Simulation summary

When monoclinic ZrTiSe4 (space group P2/m, monoclinic) ((100) in-plane biaxial strain of +1.5%, no out-of-plane cell relaxation) is calculated with DFT (PBEsol), the electronic density of states near the Fermi level (within about 0.2 eV) is 0.145 states/eV per atom.

When B2 VRu (space group Pm-3m, cubic) is calculated with DFT (PBEsol), the electronic density of states near the Fermi level (within about 0.2 eV) is 1.526 states/eV per atom and the average electron speed at the Fermi level is 3.147 10⁵ m/s.

When rhombohedral PdCo3Si4 (space group R3, rhombohedral) is calculated with DFT (PBEsol), the electronic density of states near the Fermi level (within about 0.2 eV) is 0.435 states/eV per atom.

We ran DFT (PBEsol) on PbHgSSe (space group Pmm2) (at 6 GPa) and found that its electronic density of states near the Fermi level (within about 0.2 eV) is 0.216 states/eV per atom and its average electron speed at the Fermi level is 8.091 10⁵ m/s.

When monoclinic Hf3IrSi4 (space group Pm, monoclinic) (lattice parameters set to Ti3IrSi4 values) is calculated with DFT (PBEsol), the electronic density of states near the Fermi level (within about 0.2 eV) is 0.364 states/eV per atom.

We ran DFT (PBE) on CsCl-type TiCu (optimized from the CsCl prototype) (remark: doubtful) and found that its electronic density of states near the Fermi level (within about 0.2 eV) is 0.758 states/eV per atom and its spin polarization around the Fermi energy is -7.15 %.

We ran r2SCAN+rVV10 on RuGeS4 (space group Cmmm) (at 2.5 GPa) and found that its electronic density of states near the Fermi level (within about 0.2 eV) is 0.443 states/eV per atom.

When orthorhombic Au (space group Cmcm, orthorhombic) is calculated with DFT (PBE), the electronic density of states near the Fermi level (within about 0.2 eV) is 0.303 states/eV per atom, the average electron speed at the Fermi level is 12.61 10⁵ m/s, the Hill-averaged shear modulus GH is 21.81 GPa, the Hill-averaged Young's modulus is 62.13 GPa, the energy relative to fcc is 11.08 meV/atom and the Poisson's ratio (Voigt–Reuss–Hill average) is 0.424. In experiments on Au (Fm-3m), the shear modulus is 28 GPa (hard). In experiments on Au (fcc, Fm-3m), the Young's modulus is 78.5 GPa (hard-drawn metal) and the Poisson's ratio is 0.42.

When AlB2-type TiB2 (space group P6/mmm) is calculated with DFT (PBEsol), the electronic density of states near the Fermi level (within about 0.2 eV) is 0.130 states/eV per atom.

We ran DFT (r2SCAN) on monoclinic Ni2GeSi (space group P2_1/m, monoclinic) (under biaxial strain of +0.8% in the (100) plane) and found that its electronic density of states near the Fermi level (within about 0.2 eV) is 0.278 states/eV per atom.

When trigonal KGaSSe (space group P3m1, trigonal) is calculated with optB88-vdW, the electronic density of states near the Fermi level (within about 0.2 eV) is 0.724 states/eV per atom.

When orthorhombic NiGe (space group Pnma) (+2% biaxial strain in the (001) plane) is calculated with MS2, the electronic density of states near the Fermi level (within about 0.2 eV) is 0.266 states/eV per atom.

When orthorhombic Hf2NiCu (space group Amm2, orthorhombic) (under biaxial strain of -0.8% in the (010) plane) is calculated with DFT (PBE), the electronic density of states near the Fermi level (within about 0.2 eV) is 0.978 states/eV per atom and the average electron speed at the Fermi level is 2.266 10⁵ m/s.

When cubic GaAl (space group Pm-3m, cubic) is calculated with DFT-LDA, the electronic density of states near the Fermi level (within about 0.2 eV) is 0.403 states/eV per atom and the average electron speed at the Fermi level is 15.84 10⁵ m/s.

When tetragonal HfZrN2 (space group P4/mmm, tetragonal) (lattice parameters set to HfTiN2 values) is calculated with DFT (PBEsol), the electronic density of states near the Fermi level (within about 0.2 eV) is 0.282 states/eV per atom and the average electron speed at the Fermi level is 10.78 10⁵ m/s.

When Hf2ZrRuN4 (space group Pmmm) (+1.6% biaxial strain in the (001) plane, other dimensions held) is calculated with DFT (PBE), the electronic density of states near the Fermi level (within about 0.2 eV) is 0.355 states/eV per atom, the elastic strain energy is 10.56 meV/atom and the mean in-plane stress (negative in compression) is 9.148 GPa.

When hexagonal close-packed Zn is calculated with DFT (PBEsol), the electronic density of states near the Fermi level (within about 0.2 eV) is 0.181 states/eV per atom, the average electron speed at the Fermi level is 14.32 10⁵ m/s, the free-carrier plasma energy averaged over all directions is 9.214 eV, the unscreened plasma energy in the basal plane is 8.444 eV, the unscreened plasma frequency along c is 10.59 eV and the orientationally averaged ρλ figure of merit is 9.190 10⁻¹⁶ Ω m². Experimentally, it has a plasma energy of 10 eV.

When orthorhombic PdSb4 (space group Ccce, orthorhombic) is calculated with r2SCAN+rVV10, the electronic density of states near the Fermi level (within about 0.2 eV) is 0.591 states/eV per atom.

We ran DFT (PBEsol) on rhombohedral Hf2CoNiSi2 (space group R3m, rhombohedral) (+0.5% uniaxial deformation along [0001]) and found that its electronic density of states near the Fermi level (within about 0.2 eV) is 1.231 states/eV per atom, its spin polarization around the Fermi energy is -19.65 %, its maximum spin magnetic moment on a single atom is 0.301 Bohr magnetons, its elastic strain energy is 0.133 meV/atom and its σ (uniaxial, tension positive) is 0.627 GPa.

We ran DFT (r2SCAN) on tetragonal HgSb3 (space group I4/mmm, tetragonal) (remark: doubtful) and found that its electronic density of states near the Fermi level (within about 0.2 eV) is 0.512 states/eV per atom.

When MnP-type PtSi is calculated with rev-vdW-DF2, the electronic density of states near the Fermi level (within about 0.2 eV) is 0.240 states/eV per atom.

When TaMo2 (space group Fmmm) (-0.75% biaxial strain in the (001) plane) is calculated with DFT (PBE), the electronic density of states near the Fermi level (within about 0.2 eV) is 0.529 states/eV per atom, the elastic strain energy is 2.249 meV/atom and the mean in-plane stress (negative in compression) is -2.853 GPa.

We ran PW91 on SrAu4CTe (space group R3m) and found that its electronic density of states near the Fermi level (within about 0.2 eV) is 0.644 states/eV per atom.

When tetragonal TaWC2 (space group P4/mmm, tetragonal) (under biaxial strain of +3.6% in the (100) plane) is calculated with DFT (r2SCAN), the electronic density of states near the Fermi level (within about 0.2 eV) is 0.435 states/eV per atom, the average electron speed at the Fermi level is 7.632 10⁵ m/s and the mean in-plane stress (negative in compression) is 21.80 GPa.